First-principles data

formula  system  functional  remark  quadrupole coupling C_Q of ¹⁷O [MHz]
non-crystalline InGaZnO₄ formed by cooling at 270 kelvin per picosecond  O atom (bonded to 1 In, 1 Ga and 2 Zn at 1.87 to 2.30 Å), pristine, quenched model 5  LAK on r²SCAN geometries  such values missed their lab check; a learned potential made the glass  -2.16